Simulation summary

r²SCAN on HSE06 geometries run on GaAs, complex formed by silicon on the arsenic site and a gallium monovacancy, charge -1, spin 1/2, about Cs symmetry, nucleus: As with 4 Ga at 2.45 to 2.47 Å, 4.0 Å from the atom with the most spin (remark: this charge is never the stable one) finished: CQ(⁷⁵As) = 15.0 MHz, spin density integrated over the atom's Voronoi cell = 0.040 electrons